DFT results

| Compound | Case | Method | Remark | Result |
|---|---|---|---|---|
| adsorbed layer of C atoms on Al-terminated Ni₂Al₃(10-11) | 1.21 nm² cell | r2SCAN+rVV10//rev-vdW-DF2 | not checked against measurements; the surface itself rearranges; at best metastable in rev-vdW-DF2; lies above a mixture of thinner and denser layers in rev-vdW-DF2 | mean formation energy per adsorbate (10.8 per nm², against CH4(g) and H2(g)) 2.26 eV |
| an adlayer of CH on Al/Cu-terminated η2-CuAl(001) (axes b < c < a) | 1.23 nm² cell | optB88-vdW//rev-vdW-DF2 | not checked against measurements; the surface itself rearranges; at best metastable in rev-vdW-DF2; lies above a mixture of thinner and denser layers in rev-vdW-DF2 | mean formation energy per adsorbate (10.6 per nm², against CH4(g) and H2(g)) 1.85 eV |